Calculated properties

Measurements on AlAs (F-43m) find a formation enthalpy of -27.8 kcal/mol (298 K). We ran PBE+D3(BJ) on zinc-blende AlAs in #216 and found that its energy of formation is -0.41 eV/atom.